gaseous SnCl4(NH3), name: amminetetrachlorotin by ωB97M-V//ωB97X-D3(BJ) (remark: not checked against measurements) => vertical ionization potential 11.03 eV, adiabatic ionization energy 10.03 eV, vertical electron affinity 0.82 eV, adiabatic electron affinity (AEA) 2.10 eV, vertical detachment energy (VDE) of the anion 3.69 eV
a free-standing (110) film of 6 cation layers cut from tetragonal (P42/nmc) ZrO2, indexed on a 3.6 × 3.6 × 5.2 Å cell, with 1 HF taken up on each face per 26 Å² cell by one-shot HSE06 on r2SCAN+rVV10 orbitals and geometries (remark: not checked against measurements; it may have no barrier to the lower form; sensitive to the arrangement of H; only metastable) => IP − IP_bare (each from the bulk valence band edge and averaged over both faces) -0.05 eV
freestanding 1T-HfS₂ monolayer with one S adatom by hybrid DFT (HSE06) (remark: one charge is never the lowest in HSE06 (negative U); such values missed their lab check) => (+1/+2) thermodynamic transition level above the valence band edge 0.31 eV, (+1/+2) thermodynamic transition level below the conduction band edge 1.88 eV, (+2/+1) charge transition level relative to the vacuum level -6.75 eV, (0/+1) thermodynamic transition level above the valence band edge 0.09 eV, (0/+1) thermodynamic transition level below the conduction band edge 2.09 eV, (+1/0) charge transition level relative to the vacuum level -6.96 eV
magnesium fluoride [P4₂/mnm, no. 136], cleavage fracture on (100) planes, rutile phase, fluorine termination on both faces, cut through a 0.49 Å interlayer gap by DFT (r2SCAN) => decohesion stress at 0.15 Å opening without atomic relaxation 9.87 GPa, decohesion stress at 0.3 Å opening without atomic relaxation 14.9 GPa, decohesion stress at 0.45 Å opening without atomic relaxation 16.7 GPa, decohesion stress at 0.49 Å opening without atomic relaxation 16.7 GPa, decohesion stress at 0.6 Å opening without atomic relaxation 16.4 GPa, decohesion stress at 0.8 Å opening without atomic relaxation 14.5 GPa
H interstitial defect in a low-density amorphous InGaZnO₄ network (4.75 g cm⁻³), realization no. 7 of the 168-atom cell, electron chemical potential at the CBM, atomic reference ½H₂ by HSE06 (relaxed in HSE06) (remark: a learned potential made the glass; not checked against measurements; includes a lasting rearrangement of the glass) => minimum E_form over sites (q = -1, hydroxyl next to 2 trapped electrons) -0.87 eV
gaseous Co(CO)(NO)(PH3), name: carbonyl(nitrosyl)(phosphine)cobalt by r2SCAN-D4//ωB97X-D3(BJ) (remark: not checked against measurements; not a one-electron transition, so may not be a spectrum's first strong band) => vertical ionization potential 7.39 eV
gas-phase reaction TeClBr → TeCl + Br by a collision-limit estimate on CCSD(T)//PBE0-D3(BJ) (remark: not checked against measurements; spin-orbit coupling is treated only roughly) => log10 of the upper limit to the high-pressure-limit rate constant (s⁻¹) at 200 °C -6.5, log10 of the upper limit to the high-pressure-limit rate constant (s⁻¹) at 300 °C -2.7, log10 of the upper limit to the high-pressure-limit rate constant (s⁻¹) at 400 °C -0.1
sinoite (disilicon dinitride oxide), antisite O on the N sublattice, spin-1/2 center with charge 0 and roughly C1 symmetry by hybrid DFT (HSE06) (remark: this charge is never the stable one) => total spin population on the N atoms 0.21 electrons, total spin population on the O atoms 0.14 electrons, total spin population on the Si atoms 0.65 electrons
Si(100)-(2×1), with one H on each dimer atom, etch step (*O)(*Si)(*SiH)SiF + HF(g) + H2O(g) → (*O)(*SiH)SiF2 + *SiH + H2O(g) (HF breaking the Si-Si back bond, with H2O as the proton's relay; O inserted in one of its back bonds), 1.18 nm² cell by r2SCAN+rVV10 => zero-point energy correction to the co-adsorption energy of the two reactant molecules 0.17 eV, change in zero-point energy from isolated reactants to isolated products 0.04 eV
non-crystalline Ga₂O₃, O atom (bonded to 3 Ga; 2.64 Å from the defect) at interstitial H (charge +1; as a hydroxyl; nearest metals Ga at 2.4 Å, Ga at 2.4 Å, Ga at 2.7 Å, Ga at 2.7 Å and Ga at 2.7 Å) by DFT (r2SCAN) (remark: not checked against measurements; a learned potential made the glass; without the cell's charged background, about 0.2 eV higher per unit of positive charge; with the core hole its sign may differ) => initial-state O 1s core-level binding energy shift relative to the O average in the defect-free film 0.42 eV, initial-state O 1s core-level shift (CLS) from the same atom's binding energy in the pristine structure 0.21 eV
bond-switching model of amorphous SiO₂ at normal density, one He atom, diffusion bottleneck of a single cell, in an Si11O11 ring, centered 2.53 Å from the closest atom of the guest-free glass, closest contact d(He–O) = 2.57 Å by r2SCAN+rVV10 (remark: this method missed its lab check on average over such films; the glass is a bond-switching model) => overall permeation barrier along the optimal minimum-energy path (MEP) through the glass, referenced to the isolated gas species 0.03 eV, migration energy Em (deepest site to the peak of the lowest-barrier path across the glass) 0.08 eV, zero-point energy (ZPE) correction to the energy barrier for permeation 0.02 eV
aqueous cleavage of the Si-O bond of SiF-O at a corner of the cage Si4O6, whose other corners bear H (a cluster model of SiO2) by acid hydrolysis with H3O⁺, microsolvated by 3 extra waters, 1 mol/L etchant, associative route by PBE0-D3(BJ)/SMD//B3LYP-D4 (remark: this method missed its lab check; probably too high, as the hydronium must stay beside the bond) => G(reactant complex) − G(separated reactants) at 25 °C 32.6 kJ mol⁻¹, G_rel of the Si–O bond-forming, H-transfer transition state TS1 (25 °C, zero at separated reactants) 59.8 kJ mol⁻¹, Gibbs energy change from the separated reactants to the first intermediate (adduct) at 25 °C 51.5 kJ mol⁻¹, Gibbs energy change from the separated reactants to transition state 2 (formation of the Si–O bond accompanied by hydrogen transfer) at 25 °C 66.4 kJ mol⁻¹, ΔG of the second intermediate vs. separated reactants (adduct, 25 °C) 54.2 kJ mol⁻¹, G_rel of the 3rd TS (H transfer, T = 25 °C, zero at separated reactants) 56.2 kJ mol⁻¹